rev-vdW-DF2 run on (101) surface of α-cristobalite SiO2 with 4.9 Q³ silanols/nm², band of the bend of CH bonded to two O (mixed with the O-C stretch of CH bonded to two O; the higher in wavenumber of 2 such; one mode per cell) at the reacting site after the step O-HfCl3* + HCOOH → O-HfCl2(O2CH)* + HCl (earlier: HfCl4 binds at O-H and loses Cl as HCl), 1.6 nm² supercell (remark: such values missed their lab check in r2SCAN+rVV10; the product may have lower forms) finished: harmonic normal-mode frequency = 1266 cm⁻¹